Calculated properties

1. Bi₂P₄O₁₃ (No. 15): r2SCAN square root of the a-axis mean-square displacement of O at 298 K 0.109 Å, rms displacement of O along the b axis at 298 K 0.113 Å, root-mean-square displacement of oxygen along the c axis at 298 K 0.113 Å
2. ScNbSi2O8 (I-4m2), at 600 K: r2SCAN phonon frequency below which 50% of the heat is carried for a grain size of 100 nm 135 1/cm, phonon frequency below which 90% of the heat is carried for a grain size of 100 nm 386 1/cm